Simulation summary

crystal & space group & case & functional & remark & result \\
\hline
cubic ordered Mg$_{0.25}$Zn$_{0.75}$Se & P$\bar{4}$3m & magnesium-site platinum ($\mathrm{Pt_{Mg}}$), alloy with an ordered atomic arrangement & r2SCAN & - & Bader charge on Pt for defect charge state q = 0 0.10 e; Bader charge on Pt for defect charge state q = -1 -0.09 e; Bader charge on Pt for defect charge state q = -2 -0.34 e \\
F2 adsorbed on bare β-Si3N4(0001) & - & coverage 0.67 per nm², reacted: split into 2 × F (on Si), 1 F-F bond opened & rev-vdW-DF2//r²SCAN+rVV10 & not checked against measurements; the surface is metastable, as it has a lower form & ΔE$_{ads}$, reactive, from the gas phase (exothermic < 0) -8.37 eV \\
zinc-blende ZnS & - & lanthanum in an interstitial position ($\mathrm{La_{i}}$), in the lowest-lying minimum on its diffusion path & HSE06 & not checked against measurements & lowest eigenvalue of the elastic dipole tensor in charge state +3, with the Fermi level at the VBM (positive for lattice expansion) 13.7 eV; elastic dipole tensor, middle principal component, q = +3, E$_{F}$ at VBM, positive if the defect expands the lattice 25.8 eV; maximum principal elastic dipole, charge +3, E$_{F}$ − E$_{VBM}$ = 0 (positive for expansion) 25.9 eV \\
alpha-alumina & - & iron in an interstitial position ($\mathrm{Fe_{i}}$), spin-1/2 defect with q = +3, phonon-electron scattering omitted, mean over crystal directions & PBEsol (partly with r²SCAN force constants) + T-matrix and Boltzmann transport & the same calculation in r2SCAN missed its lab check on dopants that give free carriers; the defect's scattering is probably a little low; leaves out scattering by the defect's spin or reorientation; sensitive to a small gap between the defect's levels & threshold defect concentration (10% decrease in lattice thermal conductivity κ$_{lat}$, 300 K) 2.4e+19 cm^-3; threshold defect concentration (50% decrease in lattice thermal conductivity κ$_{lat}$, 300 K) 3.6e+20 cm^-3 \\
cubic Sc2O3 & Ia-3 & Al on Sc's site next to interstitial H, charge +1, C1 symmetry, local vibrational mode: the 2nd highest of 3, a bend or wag of H across its bond to O & RPBE at r²SCAN's lattice & - & harmonic wavenumber 1059 cm^-1 \\
amorphous HfO$_{2}$ surface with OH at an areal density of 6.7 nm⁻² & - & surface O atom (bonded to H and Hf, and to Ta of the adsorbate; donating an H bond to O; 0.1 Å below the adsorbate-free surface's top heavy atom) beside intact adsorbed Ta(NMe2)5, adsorbate coverage of 0.84 per nm² & r²SCAN ΔSCF on r²SCAN+rVV10 geometries & its lab check passed, but had no case like this; one small patch, and a learned potential made the glass; a bond of the surface opens & O 1s BE (vs. E$_{vac}$ of the adsorbate-free surface, one-point calibration to experiment) 535.47 eV; O 1s core-level shift with respect to the substrate line 1.12 eV; ΔBE_initial(O 1s) vs. substrate peak 0.52 eV; O 1s final-state shift vs. the substrate line 0.60 eV \\
rhombohedral lanthanum aluminate & R$\bar{3}$c & gold in an interstitial position ($\mathrm{Au_{i}}$), μ$_{i}$ = μ$_{i}$(pure element) for every species & r²SCAN with HSE06 band edges & a lower state may be missing; not checked against measurements & ΔH$_{f}$ (E$_{F}$ = E$_{VBM}$ + E$_{g}$/2) 9.41 eV; favoured charge state with the Fermi energy at the middle of the band gap 1 e \\
O at a subsurface interstitial site of the N-terminated ε-phase TaN(10$\bar{1}$1) surface & - & weakest-bound O at 4.8 atoms/nm² (4/cell), most stable subsurface site at depth ≤ 2.15 Å, others still adsorbed & BEEF-vdW on rescaled rev-vdW-DF2 geometries & the same calculation in rev-vdW-DF2 missed its lab check on pure metals; metastable, as a structure with another adatom moved lies lower & energy relative to adsorbed O 1.65 eV \\
bare CoSi2(111), ending in a Si-Co-Si trilayer & - & ordered monolayer of the phosphonic acid C4H11O3P (R-PO(OH)2 → RPO3H* + ½ H2, R = butyl), 4.1 molecules/nm², 2 per cell & optB88-vdW on rev-vdW-DF2 geometries & this kind of calculation missed its lab check; such changes were mostly too negative; noisy by about 0.05 eV; a packing that reacted further is lower, so the layer may not last & change in work function after coating (Δφ) -1.84 eV \\
polar orthorhombic (Pca21) ZrO$_{2}$ with Ba on 6.25% of the cation sites and Nb on 12.5% of the cation sites & - & no applied stress, random alloy modelled by one Zr$_{26}$Nb$_{4}$Ba$_{2}$O$_{64}$ SQS, single-domain, axis convention: 1 the longest axis, 3 parallel to P on the fluorite-referenced branch & r2SCAN & not checked against measurements & piezoelectric coefficient e$_{33}$ -1.77 C/m2; piezoelectric coefficient e$_{31}$ -3.14 C/m2; piezoelectric coefficient e$_{32}$ -2.77 C/m2; piezoelectric coefficient e$_{15}$ -0.44 C/m2; piezoelectric coefficient e$_{24}$ 0.60 C/m2 \\
thermal ALD of Ir on Ir(211) using sequential pulses of CpIr(C2H4)2, O$_{2}$ and H$_{2}$ & - & doses: 10 Pa for 2 s then 100 Pa for 10 s then 100 Pa for 10 s, with 5 s purges & a mean-field microkinetic model on optB88-vdW//rev-vdW-DF2 (worse than guessing on published processes) & this model missed its lab check; every site acts as a step edge in the model; the precursor already loosens a ligand as it lands; the model has no sink for the precursor's carbon, so any that stays limits growth & lower limit of the ALD temperature window (scanned from 50 to 400 °C) 150 °C \\
the reaction RhCl2* → RhCl* + Cl* on Rh(100) & - & - & optB88-vdW//rev-vdW-DF2 & the same calculation in rev-vdW-DF2 missed its lab check & forward activation barrier from the adsorbed reactant 0.20 eV \\
hexagonal osmium & P6$_{3}$/mmc & vacancy-assisted beryllium migration, occupying the Os lattice site, associated with a missing Os atom & r2SCAN & - & net Bader charge of the Be atom in the transition state 1.58 e; μ(Be) at the transition state 0 Bohr magnetons; relaxation volume ΔV$_{rel}$ at the transition state -5.9 Å^3; nearest beryllium-osmium distance at the transition state 2.35 Å \\
dissociation of adsorbed SiH$_{3}$CH$_{3}$ into adsorbed CH$_{3}$ and SiH$_{3}$ on Si-terminated NiSi$_{2}$(111) with 9.5 preadsorbed Cl atoms per nm² & - & supercell area of 1.15 nm² & rev-vdW-DF2 & this method missed its lab check on clean surfaces' barriers; the barrier may be too high, as the path starts above the reactants' lowest state; the surface itself rearranges; the layer rearranges into a higher form than its reference, and a lower one may exist & transition-state energy relative to the gas-phase reactant 2.80 eV; TS energy shift, covered minus clean surface, gas-referenced 1.48 eV \\
amorphous Ga-Zn-O with Ga:Zn = 1:2 & - & Zn atom (bonded to 4 O; 3.55 Å from the defect) at interstitial H (charge -1; as a hydroxyl; nearest metals Zn at 2.4 Å, Ga at 2.6 Å, Zn at 2.6 Å, Ga at 2.6 Å and Zn at 3.0 Å) & HSE06 on r²SCAN geometries & such values missed their lab check; a learned potential made the glass; metals trap two of the electrons, and in HSE06 such forms are almost never as stable as charge +1; the sign means little, as η is near 1 & ⁶⁷Zn quadrupole coupling constant (C_Q) -22.9 MHz \\
gas-phase dissociative electron attachment e⁻ + AsCl2(NHtBu) → AsCl(NHtBu)⁻ + Cl & - & - & CCSD(T)//ωB97X-D3(BJ) & not checked against measurements & E$_{th}$ (thermochemical, 0 K) 1.84 eV \\